First-principles data

Pd₃Co₂In₂ (C2/m), (100)-plane biaxial strain: +1.5%; MVS; magnetization M 0.56 Bohr magnetons per atom
L12 FePd₃, -2.4% uniaxial deformation along [110], cell otherwise fixed; HSE06 hybrid DFT; magnetization M 1.14 Bohr magnetons per atom; vs measured: unstrained FePd3 (Cu3Au type, Pm-3m): saturation moment per atom 1.1 μB (polycrystal, atomically ordered, extrapolated to 0 K, magnetisation)
SrReF₆ (R3̄m); TM; magnetization M 0.38 Bohr magnetons per atom
Eu₂HgSeTe₂ (I4/mmm); r2SCAN meta-GGA; magnetization M 2.24 Bohr magnetons per atom
Ni2Cu3Ag3Al2 (Pm); DFT (PBEsol); magnetization M 0.03 Bohr magnetons per atom
UPdBi₂ (P4/nmm); LDA (VWN); magnetization M 0.00 Bohr magnetons per atom
MnFe₅GeGa (Amm2), +0.5% [010] uniaxial strain; r2SCAN meta-GGA; magnetization M 1.78 Bohr magnetons per atom
Gd2S2Te (P-3m1); CAM-B3LYP; magnetization M 2.80 Bohr magnetons per atom
CrAl₈ (I4/mmm); optB86b-vdW; magnetization M 0.26 Bohr magnetons per atom
TiCoNi₄Al₈ (P2/m); r2SCAN meta-GGA; magnetization M 0.13 Bohr magnetons per atom
KMnBiCl₆ (P312), magnetic moments reversed on every other (101̄1) plane; HSE06 hybrid DFT; magnetization M 0.00 Bohr magnetons per atom
CuPbF₆ (P3); DFT-LDA; magnetization M 0.00 Bohr magnetons per atom